DFT results

* WMoGe2Si2 [Amm2, orthorhombic], neutral Si vacancy defect (v_Si) (next to 3 Ge, 3 Mo, 2 Si and 2 W), supercell of 36 atoms: r2SCAN electronic density of states near the Fermi level (within about 0.4 eV) 0.308 states/eV per atom
* PdAl2(111) surface [Fm-3m, cubic], 13.7 Å thick: LDA (VWN) electronic density of states near the Fermi level (within about 0.2 eV) 0.411 states/eV per atom
* Li2PdAl(110) surface [F-43m, cubic], 6.5 Å thick: r2SCAN work function 3.64 eV
* NiFePdCo [P31m]: PET-OMat-S (machine-learned potential) atomic volume 12.2 Å³ per atom
* wurtzite GaP [P63mc], (10-10) surface, 13.3 Å film: r2SCAN+D3(BJ) (remark: doubtful: it includes the strain energy of another functional's geometry) surface energy σ 0.94 J/m²; vs measured: GaP (zinc-blende, F-43m): surface energy = 1.9 J/m² ((110) face)
* NaLiSiH6 [F-43m, cubic]: MACE-MPA-0 (machine-learned potential) atomic volume 10.2 Å³ per atom
* Li3Bi(0001) surface [P63/mmc, hexagonal], 12.7 Å thick: PBE calculated electronic band gap 0.66 eV; vs measured: bulk Li3Bi (Fm-3m): band gap = 0.7 eV (thermal gap)
* Heusler MnCo2Si: LDA highest spin moment of any atom 2.755 μ_B; vs measured: ordered moment = 3.6 μB (L21, for Mn)
* ZrSiC2 [P3m1]: HSE06@PBE calculated minimum direct band gap 1.978 eV
* TiCrC2(11-20) surface [R-3m, rhombohedral], 5.9 Å thick: PBEsol (remark: doubtful) surface energy σ 3.10 J/m²
* Ba2ZrTiO6 [Fm-3m, cubic], F substitutional on O (F_O), 1 out of 24: r2SCAN+D3(BJ) (remark: doubtful) substitution energy E_sub -0.12 eV
* LiYCu4 [F-43m, cubic], Ag substitutional on Cu (Ag_Cu), 1 out of 16: PBEsol electronic density of states near the Fermi level (within about 0.4 eV) 0.511 states/eV per atom